According to r²SCAN on r²SCAN+rVV10 geometries, a free-standing (-111) film of 5 cation layers cut from monoclinic (P21/c) ZrO2 (with 4 × (O replaced by NH) on each face per 44 Å² cell) (remark: not checked against measurements) has a surface formation energy (mean of both faces, relative to the crystal and free NH3 and H2O at 0 K) of 2.85 J m-2, a formation energy relative to bulk monoclinic P21/c and gas-phase NH₃ and H₂O at 0 K of 789.0 meV per cation and a formation energy per NH replacing one O of the pristine slab, using NH₃ and producing H₂O (negative if favorable) of 1.183 eV. According to PBEsol on r²SCAN+rVV10 geometries, an isolated slab with 8 metal-atom layers built from bulk P21/c HfO₂ in the (011) orientation (uncovered surfaces) (remark: not checked against measurements) has a surface formation energy (mean of both faces) of 1.63 J m-2, a ΔE vs. bulk monoclinic (P21/c) of 475.2 meV per cation and an absolute value of the vacuum-level discontinuity across the film of 0.00 eV. At the LDA on r²SCAN+rVV10 geometries level, a free-standing (001) slab of polar orthorhombic (Pca21) Hf₀.₅Zr₀.₅O₂ with 6 cation layers (P ∥ c, alternating Hf/Zr planes, 3 H₂O(ads) per face and 1 H⁺ moved (P+ face → P− face) per 26 Å²) (remark: not checked against measurements) shows a surface formation energy (mean of both faces, relative to the crystal and free H2O at 0 K) of -1.13 J m-2, an E_rel w.r.t. monoclinic P21/c bulk and H₂O(g) at 0 K of -266.5 meV per cation and a parent bulk phase energy with the monoclinic (P21/c) bulk set to zero of 43.9 meV per cation.